DFT results

With DFT-LDA, we obtain for SrYLuF8 (C2) (remark: doubtful: it includes the strain energy of another functional's geometry) a formation energy of -4.30 eV/atom. In the lab, Pb2Bi2S5 (cosalite, Pnma) shows a density of 6.76 g/cm³. With r²SCAN+rVV10, we obtain for Pb$_2$Bi$_2$S$_5$ (P$\bar{3}$m1, No. 164) a lattice constant a of 4.091 Å, a lattice constant c of 16.25 Å, a density of 6.997 g/cm³, a mean distance to the nearest neighbour of 2.853 Å and a mean spacing of the layers of 16.25 Å. With GGA-PBEsol, we obtain for the (001) surface of SrCuS$_2$ (Cmcm, No. 63) (film thickness 6.8 Å) a work function of 4.05 eV. With HSE, we obtain for Ta substituting for Al (next to 3 C) in Al8C3N4 (R-3m) (1 in 24) a substitution energy of 1.03 eV. With HSEsol, we obtain for the Bi$_\text{Se}$ defect in Ag$_3$TeSe$_3$Br (R3m, No. 160) (1/12 substitution) a theoretical widest gap near the Fermi level of 1.023 eV, a theoretical gap between filled and empty levels of 1.023 eV, a net spin moment of the cell of 1 μB and a largest spin moment on one atom of 0.340 μB. With vdW-DF3-opt1, we obtain for the neutral V$_\text{Bi}$ defect in BiInTe$_3$ (P$\bar{1}$, No. 2) (30-atom host supercell, chemical potentials taken from the elemental phases) (remark: doubtful: it includes the strain energy of another functional's geometry) a formation energy of 1.13 eV. With r²SCAN, we obtain for Rh$_5$CoAl$_4$ (P4/mmm, No. 123) a transverse speed of sound in a polycrystal of 3.459 km/s and an elastic Debye temperature of 486.8 K. With HISS, we obtain for the (11$\bar{2}$0) surface of AgCuAl$_4$ (P3m1, No. 156) (film thickness 4.2 Å) (remark: doubtful: the cells may differ in a second way, such as a distortion that only some of them made, so their differences needn't come from the stated change) a work function of 4.25 eV. With AM05, we obtain for NbCo$_3$NiAg (R3m, No. 160) (remark: doubtful: it includes the strain energy of another functional's geometry) a formation energy of -0.06 eV/atom. Calculations on the N$_\text{C}$ defect in GdCoC (P4$_2$/mmc, No. 131) (1/8 substitution) with GGA-PBEsol yield a density of states within about 0.4 eV of the Fermi level of 0.718 states/eV per atom, a spin polarisation near the Fermi level of 9.42 %, a net spin moment of the cell of 55.61 μB and a largest spin moment on one atom of 6.900 μB. Calculations on SrAlGaS$_4$ (I222, No. 23) with SCAN yield a formation energy of -1.53 eV/atom. Calculations on the (110) surface of Ag$_5$Cu (P4/mmm, No. 123) (film thickness 8.1 Å) with HISS (remark: doubtful: it includes the strain energy of another functional's geometry) yield a surface energy of 0.91 J/m2. Calculations on the (11-20) surface of Mn3Co3Si2 (R3m) (7.9 Å film) with HSE yield a density of states within about 0.2 eV of the Fermi level of 0.195 states/eV per atom, a spin polarisation near the Fermi level of 43.05 % and a largest spin moment on one atom of 4.161 μB. With GGA-PBEsol, we obtain for a neutral Ti vacancy in TiMoCo6 (P4/mmm) (32-atom cell) a density of states within about 0.4 eV of the Fermi level of 1.269 states/eV per atom, a spin polarisation near the Fermi level of -11.86 %, a net spin moment of the cell of 4.439 μB and a largest spin moment on one atom of 0.566 μB. With r²SCAN, we obtain for Al$_2$SnTe (I$\bar{4}$2d, No. 122) a bulk modulus of 47 GPa. With mBEEF, we obtain for CdHgO2 (Pmmn) (remark: doubtful: it includes the strain energy of another functional's geometry) an energy of mixing from HgO and CdO in the Pnma structure of 112.6 meV/atom. Calculations on In$_2$Sn$_5$ (Immm, No. 71) with r²SCAN yield a formation energy of 0.17 eV/atom. Calculations on a neutral Zr-on-Cu antisite (next to 1 Cu, 2 S, 2 Te and 2 Zr) in Cu2ZrSTe2 (P-1) (24-atom cell, from the pure elements) with r²SCAN+D3(BJ) (remark: doubtful: it includes the strain energy of another functional's geometry) yield a formation energy of -0.35 eV. With r²SCAN, we obtain for the neutral V$_\text{Fe}$ defect in Zr$_2$FeAl$_3$ (R$\bar{3}$m, No. 166) (periodic cell with 24 atoms) a largest shift of a host atom of 0.070 Å. Calculations on Co$_3$Ni$_2$Ag (P$\bar{6}$m2, No. 187) with GGA-PBEsol yield a bulk modulus of 200 GPa. Calculations on Mg$_2$Zn$_3$Se$_2$Te$_3$ (R3m, No. 160) with HISS+SOC yield a theoretical band gap of 1.62 eV. With r²SCAN+SOC, we obtain for the (001) surface of Hf$_3$ZnGa$_3$ (C2/m, No. 12) (film thickness 12.3 Å) a work function of 4.24 eV. Calculations on the Sb$_\text{Se}$ defect (site 4 of 4) in HfZrS$_2$Se$_2$ (P3m1, No. 156) (1/16 substitution) with r²SCAN+D3(BJ) yield a lattice constant a of 3.706 Å, a lattice constant c of 24.28 Å, a mean distance from the doped site to its 3 nearest neighbours of 2.968 Å and a change in volume per atom of 0.395 %. With MS-PBEl, we obtain for the H$_\text{O}$ defect in beryllium oxide (P4$_2$/mnm, No. 136) (1/32 substitution) a net spin moment of the cell of 1 μB and a largest spin moment on one atom of 0.156 μB.